DFT results

WSi$_{2}$ in I4/mmm, no deviation from stoichiometry | r2SCAN + transition-state theory with r2SCAN vibrations (remark: this method missed its lab check on diffusion in compounds; may not be converged with the cell's size; a lower path may exist) | Arrhenius activation energy of the c-axis mass-transport diffusion coefficient of Si (not the tracer coefficient) at 300 °C 3.30 eV | log10 D_Si (cm²/s) at 100 °C, ∥ c, net transport, not tracer -45.4 | log10 D_Si (cm²/s) at 300 °C, ∥ c, net transport, not tracer -29.8 | log10 D_Si (cm²/s) at 400 °C, ∥ c, net transport, not tracer -25.5 | Arrhenius pre-exponential term for net Si transport diffusivity along [001], not tracer diffusivity 0.2 cm²/s | activation volume of the non-tracer, net-transport diffusivity of Si in the [001] direction 1.13 atomic volumes